{"formula": "MgSnZn2O4", "sg": "P-42m", "case": "pressure: 8 GPa", "xc": "MACE-MPA-0+D3(BJ) (machine-learned potential)", "lowest optical phonon at the zone centre (negative if imaginary) [cm⁻¹]": 46.28}
{"formula": "CdMg4S3Se2", "sg": "R3m", "xc": "r2SCAN", "lowest optical phonon at the zone centre (negative if imaginary) [cm⁻¹]": 35.84, "mean electronic relative permittivity": 4.270, "long-wavelength refractive index (mean over directions)": 2.067, "birefringence (extraordinary less ordinary index)": -0.002}
{"formula": "SnSi7", "sg": "Pm", "case": "+1.5% biaxial strain in (100), no Poisson relaxation", "xc": "GFN1-xTB (tight binding)", "lowest optical phonon at the zone centre (negative if imaginary) [cm⁻¹]": 51.06}
{"formula": "Ti3Ta2", "sg": "P3m1", "xc": "EAM (force field)", "lowest optical phonon at the zone centre (negative if imaginary) [cm⁻¹]": 10.62}
{"formula": "dhcp Al", "sg": "P63/mmc", "case": "at 1.5 GPa", "xc": "MEAM (force field)", "lowest optical phonon at the zone centre (negative if imaginary) [cm⁻¹]": 95.68}
{"formula": "Ba2TiO4", "sg": "I4/mmm", "xc": "PBE", "lowest optical phonon at the zone centre (negative if imaginary) [cm⁻¹]": -168.5, "mean electronic relative permittivity": 5.188}
{"formula": "Cu2InGaO4", "sg": "P-3m1", "xc": "r2SCAN", "lowest optical phonon at the zone centre (negative if imaginary) [cm⁻¹]": 44.33}
{"formula": "PbGeSi14", "sg": "P-42m", "xc": "PET-OMAD-S (machine-learned potential)", "lowest optical phonon at the zone centre (negative if imaginary) [cm⁻¹]": 58.13}